{"formula": "Ba2CaMgN8", "sg": "C2", "xc": "r2SCAN", "mean density of states in a window of roughly ±0.4 eV centred on EF [states/eV per atom]": 0.499, "max. Γ phonon freq. (computed cell) [1/cm]": 1607}
{"formula": "Al2CS", "sg": "I-42d", "xc": "PBEsol", "mean atomic volume [Å3/atom]": 15}
{"formula": "V5Pt", "sg": "Cmmm", "case": "using the Ta5Pt cell parameters", "xc": "r2SCAN", "remark": "doubtful", "mean density of states in a window of roughly ±0.2 eV centred on EF [states/eV per atom]": 1.188, "degree of spin polarisation around EF [%]": -53.86, "largest on-site spin moment [μ_B]": 2.144}
{"formula": "K2AcScSe4", "sg": "P2/m", "xc": "r2SCAN", "average of the 6 shortest interatomic distances from the Sc site [Å]": 2.821}
{"formula": "BaTa2F6", "sg": "P-31m", "xc": "PBEsol", "mean atomic volume [Å3/atom]": 15}
{"formula": "ZnCdSi2P3As", "sg": "P1", "xc": "LDA", "mean atomic volume [Å3/atom]": 20}
{"formula": "RaInO6I", "sg": "P312", "xc": "PET-MAD-S 1.6 (machine-learned potential)", "bulk modulus [GPa]": 81}
{"formula": "In2ZrF6", "sg": "C2/m", "case": "+2% uniaxial strain along [100], other dimensions held", "xc": "PBEsol", "total (electronic + ionic) dielectric constant": 24}
{"formula": "Y3Se2SF3", "sg": "R32", "xc": "SevenNet-l3i5 (machine-learned potential)", "shear modulus (VRH average) [GPa]": 40.62, "aggregate Young's modulus Y (VRH) [GPa]": 106.4, "max. Γ phonon freq. (computed cell) [1/cm]": 333.6, "mixing energy relative to YSeF and YSF in the P-6m2 structure [meV atom⁻¹]": 6.938, "Poisson's ratio (Voigt–Reuss–Hill average)": 0.310, "longitudinal wave velocity of the polycrystalline aggregate [km s⁻¹]": 5.290}
{"formula": "Y2SSe2", "sg": "R-3m", "xc": "rVV10", "single-crystal elastic constant C13 [GPa]": 15.49, "single-crystal elastic constant C33 [GPa]": 44.67, "single-crystal elastic constant C44 [GPa]": 8.73, "Poisson's ratio (Voigt–Reuss–Hill average)": 0.284}
{"formula": "VMnRu2", "sg": "P4/mmm", "xc": "RPA@PBEsol", "remark": "doubtful: it includes the strain energy of another functional's geometry", "E_f [eV/atom]": -0.2}
{"formula": "GeSi2", "sg": "P3m1", "xc": "HSEsol", "theoretical VBM–CBM gap [eV]": 1.0}